* PbCoTi2 in F-43m: PBEsol lowest optical phonon frequency at Γ (imaginary shown as negative) 153.6 cm⁻¹
* cesium orthoborate in P6_3/m: r2SCAN lowest optical phonon frequency at Γ (imaginary shown as negative) 29.71 cm⁻¹, orientationally averaged electronic relative permittivity εr,∞ 2.403, directionally averaged long-wavelength refractive index 1.550
* TaMo2N in Cmmm: HSE06 lowest optical phonon frequency at Γ (imaginary shown as negative) 99.71 cm⁻¹
* Al3NPAs in Imm2, at 7.5 GPa: r2SCAN lowest optical phonon frequency at Γ (imaginary shown as negative) 102.7 cm⁻¹, orientation-averaged phonon thermal conductivity at 300 K 29.47 W/(m K), Tr(κL)/3 at 300 K with zero isotopic mass variance 29.47 W/(m K)
* bismuth oxyselenide in I4/mmm, +1.5% shear strain between [001] and [110]: PET-MAD-S 1.6 (machine-learned potential) lowest optical phonon frequency at Γ (imaginary shown as negative) 40.77 cm⁻¹
* Y2MgSiO6 in I4/m: PBEsol lowest optical phonon frequency at Γ (imaginary shown as negative) -170.8 cm⁻¹, orientationally averaged electronic relative permittivity εr,∞ 4.363, directionally averaged long-wavelength refractive index 2.089, Δn (ne − no) 0.109
* Al3BP3Sb in P3m1, at 4 GPa: PET-OMat-S (machine-learned potential) lowest optical phonon frequency at Γ (imaginary shown as negative) 56.39 cm⁻¹
* antiperovskite AlLu3C: HSE06 lowest optical phonon frequency at Γ (imaginary shown as negative) 87.46 cm⁻¹
* Cs2NaKSe2 in P4mm: SevenNet-l3i5 (machine-learned potential) lowest optical phonon frequency at Γ (imaginary shown as negative) -66.54 cm⁻¹
* tantalum diselenide in R-3m, +3% biaxial strain in the (0001) plane, other dimensions held: optB88-vdW lowest optical phonon frequency at Γ (imaginary shown as negative) 128.3 cm⁻¹
* AlCuBaSi2 in I-4m2, +1.6% uniaxial strain along [001], other dimensions held: SevenNet-l3i5 (machine-learned potential) lowest optical phonon frequency at Γ (imaginary shown as negative) 56.09 cm⁻¹
* A15 IrV3, +1.2% biaxial strain in the (111) plane: HSE06 lowest optical phonon frequency at Γ (imaginary shown as negative) 145.3 cm⁻¹